Simulation summary

We ran TASK on an O vacancy near the interface of amorphous HfO2 on amorphous SiO2 (0.8 Å into the amorphous SiO2 from interface 1) (remark: one site in one model; a metastable level in HSE06; a nearby site is lower; a lower state of another sort isn't counted; the same calculation in HSE06 missed its lab check) and found that its transition level above valence band of amorphous HfO2 (+2/+1) is 1.91 eV. When missing O atom near the interface of amorphous HfO$_{2}$ with amorphous Al$_{2}$O$_{3}$ (5.0 Å into the a-Al$_{2}$O$_{3}$ from interface 1) is calculated with r²SCAN (remark: one site in one model; a metastable level in HSE06; includes a wider rearrangement of the stack; an unsure charge correction; the same calculation in HSE06 missed its lab check), the transition level above valence band of amorphous HfO2 (+1/0) is 2.49 eV.